Simulation summary

FePtNi₂ intermetallic [Pmma] by PBEsol -> distance from platinum to the furthest atom in its first coordination sphere 2.618 Å
Pt3Cd3Sn2 [Pmm2], +3% biaxial strain in the (001) plane by PBE -> distance from platinum to the furthest atom in its first coordination sphere 3.083 Å